Computed values

formula  case  theory  remark  result
the aqueous cleavage of the B-O bond of BF2-OSi(OH)3 (a cluster model of borosilicate glass) by HF  3 further explicit waters, etchant at 1 mol/L, associative path  ωB97M-V/SMD//B3LYP-D4  this method missed its lab check  ΔG(separated reactants → reactant complex) at 25 °C 12.3 kJ/mol; Gibbs free energy of the intermediate (adduct) relative to the separated reactants at 25 °C -45.7 kJ/mol; ΔGPC relative to isolated reactants (T = 25 °C) -37.4 kJ/mol
aqueous WO2(OH)-OWO2OH + OH⁻ reaction (W–O cleavage, WO3 cluster model)  3 further explicit waters, etchant at 1 mol/L, hydrolysis  r2SCAN-D4/SMD//B3LYP-D4  this method missed its lab check; includes the metal's uptake of water; the metal may hold too few waters; forms with a further bridge, which can be much lower, were left out  ΔG(separated reactants → reactant complex) at 25 °C -122.8 kJ/mol; G(TS) − ΣG(isolated reactants) for W–O bond cleavage at 25 °C -86.0 kJ/mol; ΔGPC relative to isolated reactants (T = 25 °C) -95.6 kJ/mol
aqueous oxidation of the Si-Si bond of SiH(GeH3)(SiH3)-SiH3 (a cluster model of SiGe) by peracetic acid  3 further explicit waters, etchant at 1 mol/L, one-step oxidation  ωB97M-V/C-PCM//B3LYP-D4  this method missed its lab check  ΔG(separated reactants → reactant complex) at 25 °C 36.0 kJ/mol; Gibbs energy of the transition state relative to the separated reactants (2 Si-O bonds form, Si-Si breaks, O-O breaks and 4 H transfers, 25 °C) 127.9 kJ/mol; ΔGPC relative to isolated reactants (T = 25 °C) -449.9 kJ/mol
aqueous cleavage of the Ge-F bond of [GeF5-F]²⁻ by OH⁻  3 further explicit waters, etchant at 1 mol/L, dissociative path  r2SCAN-D4/SMD//B3LYP-D4  this method missed its lab check; continuum solvation is poor at so high a charge  ΔG(separated reactants → reactant complex) at 25 °C 25.4 kJ/mol; relative Gibbs free energy of the intermediate at 25 °C (bond broken and not replaced, separated reactants = 0) 128.7 kJ/mol; ΔGPC relative to isolated reactants (T = 25 °C) -5.3 kJ/mol